When TiSiC2 (P63mc) is calculated with AM05+SOC, the hole eff. mass (directional harmonic avg.) is 0.575 mₑ.
We ran DFT (PBE) on ordered Ga₀.₂Al₀.₈P (R3m) and found that its hole eff. mass (directional harmonic avg.) is 0.318 mₑ.
When AlB₃N₄ (Imm2) (P = 6 GPa) is calculated with PBE+D3 (remark: doubtful), the hole eff. mass (directional harmonic avg.) is 1.137 mₑ.
When alpha-PbO2-type tin dioxide (Pbcn) is calculated with DFT (PBE) (remark: doubtful), the hole eff. mass (directional harmonic avg.) is 2.324 mₑ.
When ordered Mg₀.₅Zn₀.₅O (P3m1) ((0001) in-plane biaxial strain of -1%) is calculated with DFT (PBEsol), the hole eff. mass (directional harmonic avg.) is 0.857 mₑ, the energy difference ΔE with respect to the unstrained lattice is 1.632 meV/atom and the direction-averaged in-plane stress σip (positive for tension) is -2.096 GPa.
When tetragonal perovskite barium titanate is calculated with GLLB-SC (remark: doubtful), the hole eff. mass (directional harmonic avg.) is 1.416 mₑ.
We ran DFT (PBEsol) on Al₂As₅Ga₂In (R3m) (remark: doubtful: the gap is so narrow that the bands may be inverted) and found that its hole eff. mass (directional harmonic avg.) is 0.102 mₑ.
We ran DFT (PBEsol) on Ag₂BeO₄Si (Pc) and found that its hole eff. mass (directional harmonic avg.) is 2.689 mₑ.